Computed values

optB88-vdW run on GeLaRh(11-20) slab (space group P63/mmc, hexagonal), 8.5-Å-thick slab finished: electron work function = 4.0 eV
r2SCAN+SOC run on Al3Cu2Sr4(110) slab (space group C2/m, monoclinic), 15.5-Å-thick slab (remark: doubtful: it includes the strain energy of another functional's geometry) finished: E_surf = 0.7 J m⁻²
r2SCAN run on Si2Ti (space group C2/c, monoclinic), Be_{Si} (12-fold site), site fraction 1/20 finished: substitution energy = -0.1 eV
r2SCAN+rVV10 run on GaMg4Sn5(101) slab (space group P4/mmm, tetragonal), 9.9-Å-thick slab (remark: doubtful) finished: electronic density of states near the Fermi level (within about 0.2 eV) = 0.430 states/eV per atom
r2SCAN run on GePt5Sc (space group P4/mmm, tetragonal) finished: lattice constant a = 3.978 angstrom, cell parameter along the c axis = 7.127 angstrom, theoretical density = 16.10 g/cm3, average nearest-neighbor distance = 2.606 angstrom, mean Ge–neighbor distance (8 nearest neighbors) = 2.523 angstrom
MGGAC run on CdMgSSe(100) slab (space group Pmn21, orthorhombic), 10.4-Å-thick slab finished: ionization potential = 6.6 eV
r2SCAN+rVV10 run on CdPbSe2 (space group R3m, rhombohedral), V_{Pb}⁰, 28-atom host supercell finished: calculated maximum gap around the Fermi energy = 1.581 eV, calculated HOMO-LUMO gap = 0.000 eV
PBEsol run on NiO (space group R-3m), Re substituting for Ni, 1 in 14 finished: net spin magnetic moment per cell = 1.025 μB
BEEF-vdW run on Ca2RuZn3 (space group R-3m, rhombohedral), Sr_{Ca}, site fraction 1/8 finished: substitution energy = 0.4 eV
r2SCAN run on Co4FeZr (space group F-43m, cubic), V_{Fe}⁰, 24-atom host supercell finished: mean outward displacement of first-shell atoms from the defect site = -0.007 angstrom, largest atomic shift in the host crystal = 0.097 angstrom
LDA run on InTi4(010) slab (space group Immm, orthorhombic), 7.8-Å-thick slab finished: electron work function = 3.4 eV
r2SCAN run on AsGa4P3 (space group Pm, monoclinic), Al_{Ga} (site 1 of 4), site fraction 1/16 finished: substitution energy = -0.2 eV
rMS-RPBEl run on Al3As2In4Sb5 (space group Cm, monoclinic), Pb_{In} (site 3 of 4), site fraction 1/12 (remark: doubtful: it includes the strain energy of another functional's geometry) finished: substitution energy = 0.9 eV
PET-OMat-S (machine-learned potential) run on Hf3N7Ti3V (space group R3m, rhombohedral) finished: second-order elastic constant C44 = 169.9 GPa, VRH Poisson's ratio = 0.259
BEEF-vdW run on Cl2F2KMn (space group C2/m, monoclinic), V_{K}⁰, supercell size: 24 atoms, reference: pure elements (remark: not the ground state; doubtful: it includes the strain energy of another functional's geometry) finished: defect formation energy = 4.8 eV
HSE06+D3 run on OTeZr (space group P4/nmm, tetragonal), atomically thin sheet, number of layers: 2 finished: cleavage energy = 0.3 J m⁻²
LDA run on Al3Y4Zn(110) slab (space group P4/mmm, tetragonal), 12.4-Å-thick slab finished: electronic density of states near the Fermi level (within about 0.2 eV) = 0.684 states/eV per atom
PBEsol run on CN3Nb8 (space group P-3m1, trigonal), V_{C}⁰, 48-atom host supercell finished: electronic density of states near the Fermi level (within about 0.4 eV) = 0.494 states/eV per atom
r2SCAN+SOC run on Zr4Ru (space group I4/m) (remark: doubtful: it includes the strain energy of another functional's geometry) finished: E_f = -0.3 eV atom⁻¹
r2SCAN run on SnGe3Se3Te (space group R3m) finished: electron effective mass m* = 0.24 m_0
AM05 run on Hf2Mg3Ni3Zr (space group Amm2, orthorhombic) (remark: doubtful: it includes the strain energy of another functional's geometry) finished: energy relative to the composition-weighted average of MgZrNi and MgHfNi in their P-62m forms = -0.014 meV per atom
HSE06 run on GeO (space group Imm2), sheet, 4 layers finished: calculated energy gap = 3.3 eV
r2SCAN run on Ge3OZr5 (space group P-31m, trigonal), Hf_{Zr} (8-fold site), site fraction 1/30 finished: substitution energy = 0.2 eV
HSE06 run on C5NbSi2Ti2 (space group P3m1, trigonal) finished: electronic density of states near the Fermi level (within about 0.4 eV) = 0.252 states/eV per atom
LDA run on HfCoGe (space group Pnma) (remark: doubtful: it includes the strain energy of another functional's geometry) finished: E_f = -0.8 eV atom⁻¹
r2SCAN+SOC run on 4H-NbSe2 (space group P-6m2, hexagonal) finished: electronic density of states near the Fermi level (within about 0.4 eV) = 0.719 states/eV per atom
LDA run on GeS2 (space group Fdd2, orthorhombic), Sn_{Ge} (site 1 of 2), site fraction 1/12 (remark: doubtful: it includes the strain energy of another functional's geometry) finished: substitution energy = 0.0 eV
HSE06 run on L12 Cu3Zn finished: electronic density of states near the Fermi level (within about 0.2 eV) = 0.217 states/eV per atom, mean magnitude of the group velocity on the Fermi surface = 14.38 10⁵ m/s
r2SCAN+rVV10 run on GaSb3Zr2 (space group P-4m2, tetragonal) finished: electronic density of states near the Fermi level (within about 0.4 eV) = 0.343 states/eV per atom
PET-OMat-S (machine-learned potential) run on Fe3Pt(0001) slab (space group P63/mmc, hexagonal), 10.6-Å-thick slab finished: E_surf = 1.9 J m⁻²
HISS run on Hf3TiS5Se3, sheet finished: ionization potential = 6.6 eV
PET-OMat-S (machine-learned potential) run on N3Y2Zr (space group P-3m1, trigonal) finished: compression modulus = 181 GPa